Within PET-OMat-S (machine-learned potential), a neutral missing aluminum atom (v(Al)) (site 1 of 2) in rhombohedral Pt2NiCuAl2 (#160) (supercell size: 24 atoms, reference: pure elements) is found to have a formation energy of 2.91 eV. A neutral As vacancy (site 1 of 4) in Ga3PAs2 (Pm) (24-atom cell, from the pure elements) was studied in vdW-DF-cx (remark: doubtful: it includes the strain energy of another functional's geometry), where its formation energy equals 2.76 eV. A neutral Mn-on-Ag antisite in Mn2Pd9Ag (P4/mmm) (48-atom cell, from the pure elements) was studied in DFT (PBEsol), where its formation energy equals -0.51 eV. A neutral missing nickel atom (v(Ni)) in tetragonal NiCo2Te4 (#141) (supercell size: 28 atoms, reference: pure elements) was studied in optB86b-vdW (remark: doubtful: it includes the strain energy of another functional's geometry), where its formation energy equals 0.44 eV.